Calculated properties

crystal, symmetry, case, theory, remark, ΔE_f [eV]
GeSe, Cm, "neutral Se vacancy (4-fold site), 30-atom cell, Ge-rich", DFT-PBEsol, -, 1.44
Ir2O7Sc2, "Fd-3m, no. 227", "neutral vacancy on the oxygen sublattice (next to 4 Sc), 44-atom supercell, referenced to the pure elements", DFT (r2SCAN), doubtful, 4.57
Ta2WCN2, P1, "neutral Ta vacancy (6-fold site), 36-atom cell, from the pure elements", hybrid DFT (HSE06), doubtful: it includes the strain energy of another functional's geometry, 5.09
scandium oxide fluoride, "Fddd, no. 70", "neutral vacancy on the fluorine sublattice, 48-atom supercell, referenced to the pure elements", DFT-PBEsol, -, 6.06
Ca2Au3Zn4Sn, P-4m2, "neutral Ca vacancy, 30-atom cell, from the pure elements", DFT (r2SCAN), -, 3.04
Co9Nb2W, "R3m, no. 160", "neutral vacancy on the cobalt sublattice (site 3 of 3), 36-atom supercell, referenced to the pure elements", DFT (r2SCAN), -, 1.79
HfTaNi6, P-6m2, "neutral Ni vacancy (site 2 of 2), 24-atom cell, from the pure elements", hybrid DFT (HSE06), doubtful: it includes the strain energy of another functional's geometry, 1.83
YIn7, Fm-3m, "neutral In-on-Y antisite, 32-atom cell, Y-rich", hybrid DFT (HSE06), doubtful: it includes the strain energy of another functional's geometry, 2.45
Mo2NiAl9, P1, "neutral N interstitial, 36-atom cell, from the pure elements", hybrid DFT (HSE06), doubtful: it includes the strain energy of another functional's geometry, -0.23
In3Ti5, "Cmmm, no. 65", "neutral indium interstitial, 32-atom cell, In-rich growth conditions", DFT (LDA), doubtful: it includes the strain energy of another functional's geometry, 1.83
Mg7YZn5, Cm, "neutral Zn-on-Mg antisite (next to 7 Mg, 1 Y and 6 Zn), 26-atom cell, from the pure elements", rev-vdW-DF2, doubtful: it includes the strain energy of another functional's geometry, 0.08
Ca3Pt4Ga4, I-42m, "neutral Ca vacancy (site 2 of 2), 33-atom cell, from the pure elements", PET-MAD-S 1.6 (machine-learned potential), -, 2.38